First-principles data

We ran MACE-MPA-0+D3(BJ) (machine-learned potential) on AgBaBiSe$_{3}$ in #11 and found that its formation energy from the elements is -0.9 eV atom⁻¹. We ran PET-OMAD-S (machine-learned potential) on Li$_{2}$PbSSe$_{2}$ in #36 and found that its formation energy from the elements is -0.7 eV atom⁻¹. When CdZn5O6 in C222 is calculated with DFT (r2SCAN), the formation energy from the elements is -1.5 eV atom⁻¹. When CsAg2YCl6 in R-3 is calculated with DFT (PBEsol), the formation energy from the elements is -1.6 eV atom⁻¹. We ran DFT (LDA) on CsPbRbS$_{4}$Zn$_{2}$ in #8 (remark: doubtful: it includes the strain energy of another functional's geometry) and found that its formation energy from the elements is -1.0 eV atom⁻¹. When ordered Sc$_{2}$In$_{0.5}$Al$_{0.5}$ in #187 is calculated with DFT (r2SCAN), the formation energy from the elements is -0.4 eV atom⁻¹. When ordered ZnSnS$_{1.5}$Se$_{0.5}$ in #8 is calculated with SevenNet-l3i5 (machine-learned potential), the formation energy from the elements is -0.5 eV atom⁻¹. We ran hybrid DFT (HSE06) on MgNi$_{2}$Zr in #38 (remark: doubtful: it includes the strain energy of another functional's geometry) and found that its formation energy from the elements is -0.2 eV atom⁻¹. We ran DFT (r2SCAN) on NTi$_{3}$ in #65 and found that its formation energy from the elements is -1.1 eV atom⁻¹. When InAl3B2P6 in P3m1 is calculated with DFT (r2SCAN), the formation energy from the elements is -0.3 eV atom⁻¹. When Sc2ZrAlC in P4/mmm is calculated with MACE-MPA-0 (machine-learned potential), the formation energy from the elements is -0.6 eV atom⁻¹. When Al$_{3}$As$_{4}$Ga$_{3}$Sb$_{2}$ in #8 is calculated with MS2 (remark: doubtful: it includes the strain energy of another functional's geometry), the formation energy from the elements is -0.3 eV atom⁻¹.